Calculated properties

| Compound | Symmetry | Case | Theory | Remark | Work function φ [eV] |
|---|---|---|---|---|---|
| Nb2CSb | R-3m | (11-20) surface, 8.2 Å film | r2SCAN+SOC | - | 4.06 |
| TiFeCoSn | F-43m | (110) surface, 4.2 Å film | r2SCAN+rVV10 | doubtful | 4.42 |
| Ti₂NbC(010) surface | C2/m, #12 | 10.6 Å film | HISS | - | 3.19 |
| SrAg₂GaGe(100) surface | I4mm, #107 | 6.7 Å film | hybrid DFT (HSE06) | - | 3.80 |
| Mg₈Pd₂Sn₃(100) surface | Cmmm, #65 | 13.0 Å film | OFR2 | - | 3.86 |
| Nb₃In(110) surface | P4/mmm, #123 | 9.6 Å film | hybrid DFT (HSE06) | - | 4.71 |
| Mg₂Ga(101̄0) surface | P6̄2m, #189 | 4.7 Å film | DFT-PBEsol | - | 4.04 |
| SrLaCo | Cmcm | (100) surface, 5.9 Å film | DFT-PBEsol | doubtful: a label or description may not fit the structure that was computed | 2.67 |
| CaLaRh₄In₂(112̄0) surface | P6̄m2, #187 | 11.3 Å film | r2SCAN+SOC | - | 3.57 |
| NiSe₂ (nickel diselenide) | - | Br atom occupying a Se lattice site in a sheet, 2.08% Br | DFT-PBEsol | - | 4.89 |
| Y₂PdAg(110) surface | P4/mmm, #123 | 14.9 Å film | r2SCAN+rVV10 | - | 3.31 |
| MgSnP(100) surface | P4/nmm, #129 | 8.8 Å film | DFT-PBEsol | - | 3.63 |
| PtPdSi2 | P21/m | (010) surface, 5.3 Å film | DFT-PBEsol | - | 4.78 |
| La₃IrPt₂(100) surface | C2/m, #12 | 20.6 Å film | hybrid DFT (HSE06) | - | 3.12 |
| MnCo₄Ni₈(100) surface | C2/m, #12 | 3.9 Å film | DFT (r2SCAN) | - | 4.21 |
| YNi₂Ga | - | film, in (112̄0) orientation,, about 12 Å thick (on the ordered crystal's own axes), with Sn for the outermost Ga | DFT-PBEsol | - | 4.37 |